Simulation summary

Ag2PO4 (Fddd), (001) surface, 11.8 Å film
functional: PBEsol
vacuum work function: 7.10 eV

SrMg₅O₆ (C2/m)
functional: RS-DDH
theoretical bandgap energy: 6.70 eV

Ba₄TeI₄ (C2/m), (010) surface plane, 7.3 Å film
functional: r2SCAN
near-Fermi-level density of states (DOS, window half-width ≈ 0.2 eV): 0.842 states/eV per atom

AgGaP₂S₆ (C2), sheet, 2 layers
functional: LDA
ionization energy: 5.80 eV

Te2O3F2 (P-1), P substituting for O (site 3 of 3), 1 in 12
functional: rVV10
net μ_spin per cell: 1 μB
maximum local spin moment: 0.496 μB

YAlN2 (Pna21), (010) surface, 10.5 Å film
functional: HSE06
E_vac − E_CBM: 1.49 eV

HfZr₂Se₃S₃ (Cm)
functional: r2SCAN-L
hole effective mass m_h* harmonically averaged over directions: 0.329 m0

InAuCuBi (P3m1), neutral V_In defect, 36-atom cell
functional: PBEsol
near-Fermi-level density of states (DOS, window half-width ≈ 0.4 eV): 0.378 states/eV per atom

CrPd2Au6 (C2/m), (001) surface, 6.1 Å film
functional: PBEsol+DMFT
remark: not the ground state
maximum PM-phase persistent d-shell moment: 4.436 μB
maximum instantaneous local moment of a d shell: 4.505 μB

Hf₃RhCu₂ (P4/mmm), (101) surface plane, 9.2 Å film
functional: HSE12
remark: doubtful: it includes the strain energy of another functional's geometry
specific surface energy: 1.93 J m⁻²

Ca₂Ti₂SnO₈ (C2/m), (110) surface plane, 10.5 Å film
functional: rigid-ion Morse (force field)
specific surface energy: 1.16 J m⁻²

MnFe (P-3m1)
functional: PBEsol
volume: 10.1 Å³ per atom

ordered Ga₀.₇₅Al₀.₂₅P₀.₇₅As₀.₂₅ (Pmm2), neutral V_Ga defect (site 2 of 3), 32-atom cell
functional: LDA
remark: doubtful
net μ_spin per cell: 0.181 μB
maximum local spin moment: 0.019 μB

CaCrF₅ (C2/c), Lu_Ca defect, 1 in 4
functional: r2SCAN
lattice constant a: 8.969 angstrom
b-axis length: 6.419 angstrom
c-axis lattice parameter: 7.639 angstrom
⟨d⟩ from the doped site to its 7 NNs: 2.207 angstrom
change in average atomic volume: 0.778 %

Nb₃Au (Pm-3n), Ir_Nb defect, 1 in 24
functional: SCAN+rVV10
remark: doubtful: it includes the strain energy of another functional's geometry
substitution energy: -0.54 eV

LaZn₂Al₂ (I4/mmm), Hg_Al defect, 1 in 10
functional: PET-OMat-S (machine-learned potential)
substitution energy: 0.44 eV

CeNiB₄ (I4/mmm), neutral Ni_B defect (3-fold site), 24-atom cell
functional: WC
near-Fermi-level density of states (DOS, window half-width ≈ 0.4 eV): 0.898 states/eV per atom

Ca3NSb (P63/mmc), Te substituting for Sb, 1 in 6
functional: r2SCAN
lattice constant a: 6.847 angstrom
c-axis lattice parameter: 6.015 angstrom
⟨d⟩ from the doped site to its 12 NNs: 3.595 angstrom
change in average atomic volume: 0.671 %

Cu2O (P43212), (101) surface, 3.5 Å film
functional: HSE06
remark: doubtful: the cells may differ in a second way, such as a distortion that only some of them made, so their differences needn't come from the stated change
theoretical bandgap energy: 0.00 eV
experiment: bulk Cu2O (Pn-3m): band gap = 2.17 eV (0 K, direct)

SrLa₅Au₆ (Cmmm), (010) surface plane, 7.9 Å film
functional: SG4
remark: doubtful: it includes the strain energy of another functional's geometry
specific surface energy: 0.90 J m⁻²

PTe (C2/m)
functional: r2SCAN+D3(BJ)
remark: doubtful: the cell's symmetry or starting geometry may have kept it from a lower structure
volume: 23.6 Å³ per atom

ordered Hf₀.₇₅Zr₀.₂₅O₂ (Pm), P_O defect (site 2 of 8), 1 in 16
functional: r2SCAN
remark: doubtful
substitution energy: 8.35 eV

In2Ga3P4As (Cm)
functional: PBEsol
electron effective mass: 0.07 m0

HgIn2PbCl4 (C2/m)
functional: PBEsol
volume: 28.0 Å³ per atom